* TiAgAuZn (F-43m): DFT-r2SCAN ⟨q_Bader⟩(Ti) 1.49 e, ⟨q_Bader⟩(Ag) -0.52 e, ⟨q_Bader⟩(Au) -1.27 e, ⟨q_Bader⟩(Zn) 0.30 e
* Pd4Ga3 (R-3): DFT-r2SCAN ⟨q_Bader⟩(Pd) -0.44 e, ⟨q_Bader⟩(Ga) 0.59 e
* SrAg3Mn4O12 (Im-3): r2SCAN+U ⟨q_Bader⟩(Ag) 1.20 e, ⟨q_Bader⟩(Sr) 1.62 e, ⟨q_Bader⟩(Mn) 1.90 e, ⟨q_Bader⟩(O) -1.07 e
* AgAu2Zn (Imm2): DFT-r2SCAN ⟨q_Bader⟩(Ag) 0.14 e, ⟨q_Bader⟩(Au) -0.37 e, ⟨q_Bader⟩(Zn) 0.61 e
* LaIrPtAl2 (P4/nmm): DFT-r2SCAN ⟨q_Bader⟩(La) 1.63 e, ⟨q_Bader⟩(Ir) -2.18 e, ⟨q_Bader⟩(Pt) -3.17 e, ⟨q_Bader⟩(Al) 1.86 e
* Fe(SO4)2 (P1): r2SCAN+U ⟨q_Bader⟩(Fe) 2.08 e, ⟨q_Bader⟩(S) 4.10 e, ⟨q_Bader⟩(O) -1.29 e
* LaPtAlSi2 (I4mm): DFT-r2SCAN ⟨q_Bader⟩(La) 1.55 e, ⟨q_Bader⟩(Pt) -2.25 e, ⟨q_Bader⟩(Al) 1.47 e, ⟨q_Bader⟩(Si) -0.39 e
* KAc2(IO6)(O2) (P2/m): DFT-r2SCAN ⟨q_Bader⟩(K) 0.87 e, ⟨q_Bader⟩(Ac) 2.34 e, ⟨q_Bader⟩(I) 3.59 e, ⟨q_Bader⟩(O) -1.14 e
* La6FeGa2 (P-62m): DFT-r2SCAN ⟨q_Bader⟩(La) 0.85 e, ⟨q_Bader⟩(Fe) -1.59 e, ⟨q_Bader⟩(Ga) -1.76 e
* MnRuPdGa (F-43m): DFT-r2SCAN ⟨q_Bader⟩(Mn) 0.83 e, ⟨q_Bader⟩(Ru) -0.63 e, ⟨q_Bader⟩(Pd) -0.67 e, ⟨q_Bader⟩(Ga) 0.47 e
* La2Ag3Zn4Ga (P-4m2): DFT-r2SCAN ⟨q_Bader⟩(La) 1.56 e, ⟨q_Bader⟩(Ag) -0.74 e, ⟨q_Bader⟩(Zn) -0.13 e, ⟨q_Bader⟩(Ga) -0.37 e
* LaZnGeBr (R-3m): r2SCAN+rVV10 ⟨q_Bader⟩(La) 1.66 e, ⟨q_Bader⟩(Zn) 0.22 e, ⟨q_Bader⟩(Ge) -1.15 e, ⟨q_Bader⟩(Br) -0.73 e
* Sc6Sb5As (C2/m): DFT-r2SCAN ⟨q_Bader⟩(Sc) 1.60 e, ⟨q_Bader⟩(Sb) -1.57 e, ⟨q_Bader⟩(As) -1.75 e
* GaSn (Cmcm): DFT-r2SCAN ⟨q_Bader⟩(Ga) -0.02 e, ⟨q_Bader⟩(Sn) 0.02 e
* Mo2Ni3Si Laves phase: DFT-r2SCAN ⟨q_Bader⟩(Mo) 0.60 e, ⟨q_Bader⟩(Ni) -0.44 e, ⟨q_Bader⟩(Si) 0.12 e
* MnRhZn6 (P-6m2): DFT-r2SCAN ⟨q_Bader⟩(Mn) 0.41 e, ⟨q_Bader⟩(Rh) -0.68 e, ⟨q_Bader⟩(Zn) 0.04 e
* Ni2ZrSi (P63/mmc): DFT-r2SCAN ⟨q_Bader⟩(Ni) -0.81 e, ⟨q_Bader⟩(Zr) 1.70 e, ⟨q_Bader⟩(Si) -0.08 e
* CaCuVTe3 (P21/m): r2SCAN+rVV10 ⟨q_Bader⟩(Ca) 1.46 e, ⟨q_Bader⟩(Cu) 0.15 e, ⟨q_Bader⟩(V) 1.17 e, ⟨q_Bader⟩(Te) -0.92 e
* AuSeO3 (P-1): r2SCAN+rVV10 ⟨q_Bader⟩(Au) 0.89 e, ⟨q_Bader⟩(Se) 2.10 e, ⟨q_Bader⟩(O) -1.00 e
* Au4Al (Cmmm): DFT-r2SCAN ⟨q_Bader⟩(Au) -0.53 e, ⟨q_Bader⟩(Al) 2.12 e
* NbRh6Ir2 (C2/m): DFT-r2SCAN ⟨q_Bader⟩(Nb) 1.54 e, ⟨q_Bader⟩(Rh) -0.12 e, ⟨q_Bader⟩(Ir) -0.42 e
* Rh2CrAl (Fm-3m): DFT-r2SCAN ⟨q_Bader⟩(Rh) -1.43 e, ⟨q_Bader⟩(Cr) 0.96 e, ⟨q_Bader⟩(Al) 1.91 e
* Nb14RuIr (Cmmm): DFT-r2SCAN ⟨q_Bader⟩(Nb) 0.22 e, ⟨q_Bader⟩(Ru) -1.27 e, ⟨q_Bader⟩(Ir) -1.85 e
* KHg2RuCl8 (P-1): r2SCAN+rVV10 ⟨q_Bader⟩(K) 0.88 e, ⟨q_Bader⟩(Hg) 0.91 e, ⟨q_Bader⟩(Ru) 1.25 e, ⟨q_Bader⟩(Cl) -0.49 e